CaCdGeP2 [#186], (11-20) face, 7.9 Å film by PBEsol → mean nearest-neighbour distance 2.485 angstrom, slab thickness between the outermost nuclei 6.557 angstrom, shortest nearest-neighbor distance 2.322 angstrom
O3SiZn [#155], neutral v_Zn defect, 40-atom cell by PBEsol+D3 → maximum spin magnetic moment on a single atom 0.227 Bohr magnetons
pseudobrookite-type MgO5Ti2, (0 0 1) face, 10.0 Å film by LDA+U (remark: doubtful: it includes the strain energy of another functional's geometry) → specific surface energy 1.73 J/m²
CaHgSb [#189], (10-10) face, 20.7 Å film by PET-OMAD-S (machine-learned potential) → specific surface energy 0.32 J/m²
δ-CW, Bi_W defect, 1 in 18 by PBEsol → near-Fermi-level density of states (DOS, window half-width ≈ 0.4 eV) 0.199 states/eV per atom
CHf2N4Nb3 [#8] by PBE → near-Fermi-level density of states (DOS, window half-width ≈ 0.4 eV) 0.363 states/eV per atom
SnSi3 [Pmma], Ga substituting for Sn, 25% Ga by r2SCAN → unit cell dimension a 3.856 angstrom, unit-cell parameter b 8.088 angstrom, c lattice constant 5.760 angstrom, average distance from the dopant site to its 4 nearest neighbors 2.544 angstrom, ΔV/V (per-atom volumes) -2.947 %
ordered Ga0.875Al0.125P [#156] by PBEsol → calculated width of the largest electronic gap close to EF 1.320 eV, calculated gap between the highest occupied and lowest unoccupied levels 1.320 eV
t-HfO2 by r2SCAN → calculated width of the largest electronic gap close to EF 5.217 eV, calculated gap between the highest occupied and lowest unoccupied levels 5.217 eV; vs experiment: HfO2 (amorphous): band gap 5.7 eV (electron energy loss spectroscopy)
β-N4Si3 [#176], Ga_Si defect, 8.33% Ga by PBE (remark: doubtful: the moment doesn't fit the electron count, so bands are partly filled on this k-mesh) → net μ_spin per cell 0.739 Bohr magnetons, maximum spin magnetic moment on a single atom 0.074 Bohr magnetons
dhcp Co, (0001) face, 14.1 Å film by PET-OMat-S (machine-learned potential) → specific surface energy 2.07 J/m²; vs experiment: Co (phase not stated): mean surface energy 2.282 J/m² (high temperature, printed temperature unit doubtful)
CeTe [#225] by PBEsol → magnetic moment 0.44 μ_B/atom
NiFe [Cmmm], (010) surface, 21.5 Å film by MEAM (force field) → specific surface energy 2.09 J/m²
MgMn6Al3As3 [P-6m2] by PET-OMat-S (machine-learned potential) → G_VRH 70.81 GPa, E_VRH 173.8 GPa, single-crystal elastic constant C11 234.7 GPa, single-crystal elastic constant C12 86.43 GPa, single-crystal elastic constant C13 26.74 GPa, single-crystal elastic constant C33 216.4 GPa
Al2CuMg, slab model of the (001) surface, about 14 Å thick by r2SCAN → near-Fermi-level density of states (DOS, window half-width ≈ 0.2 eV) 0.323 states/eV per atom
C14 Mn2Ta, (10-10) face, 12.3 Å film by r2SCAN (remark: doubtful) → calculated band-gap energy 0.00 eV
ordered WGe0.5Si1.5 [#38], (0 1 0) face, 9.2 Å film by PBE → work function Φ 4.38 eV
FeNi2Pt2 [#166], (10-11) face, 4.6 Å film by PBEsol → specific surface energy 2.27 J/m²
ordered In0.25Al0.75 [#194], (0001) face, 10.3 Å film by AM05 → calculated band-gap energy 0.00 eV
HfZrSi2 [Pmc21], (010) surface, 15.9 Å film by PET-MAD-S 1.6 (machine-learned potential) → specific surface energy 2.31 J/m²
orthorhombic PdSe2 [Pbca] by rVV10 → near-Fermi-level density of states (DOS, window half-width ≈ 0.4 eV) 0.589 states/eV per atom
marcasite-type As2Ru, (0 1 0) face, 15.4 Å film by r2SCAN → electron affinity (EA) 4.87 eV
hcp Re [P63/mmc], (10-11) surface, 10.5 Å film by PBEsol → calculated band-gap energy 0.00 eV; vs experiment: bulk Re (P63/mmc): band gap 0 eV (a metal, no gap)
rutile-type O2Si, neutral O_i defect, 24-atom cell, Si-rich by PBE → formation energy E_f 9.41 eV
As2Cl2LuV [#6] by vdW-DF-C09 (remark: doubtful) → average electron effective mass 1.81 m₀
TiMo2 [Fmmm] by r²SCAN+rVV10 → near-Fermi-level density of states (DOS, window half-width ≈ 0.2 eV) 0.974 states/eV per atom, average vF 4.737 10⁵ m/s
Mg2Hg [Pnma], (100) surface, 6.1 Å film by LDA → specific surface energy 1.01 J/m²
B4C4CaPb [#97] by PBE (remark: doubtful: the cell and its end members may not have kept one structure) → alloy formation enthalpy from the I4/mcm parent compounds CaB2C2 and PbB2C2 15.63 meV per atom
AlLaO3 [#140] by PBE → unit cell dimension a 5.387 angstrom, c lattice constant 7.672 angstrom
GeHfO7Sc2 [#8] by r2SCAN → unit cell dimension a 6.602 angstrom, unit-cell parameter b 8.788 angstrom, c lattice constant 5.233 angstrom, calculated density 5.060 g/cc, mean nearest-neighbour distance 1.876 angstrom, β angle of the conventional unit cell 101.6 deg
NbMo2CN2 [P-6m2], P substituting for C, 1 in 4 by PBEsol → near-Fermi-level density of states (DOS, window half-width ≈ 0.4 eV) 0.307 states/eV per atom
GeSeSn2Te5, two-dimensional crystal by LDA → work function Φ 5.27 eV